First-principles data

Q: What does DFT (r2SCAN) give for Si-site Ge next to C-site O in 4H-CSi (in its lowest form at each charge) (remark: not checked against measurements)?
A: The lowest principal value of the elastic dipole tensor for q = +1, E_F = E_VBM (positive = expansive) is -1.4 eV, the middle of the three eigenvalues of the elastic dipole P, charge state q = +1, Fermi level pinned at the VBM, P > 0 for expansion is 3.2 eV and the highest principal component of the elastic dipole tensor, P_max (charge state +1, Fermi level at the valence band maximum, positive for expansion of the host) is 14.5 eV.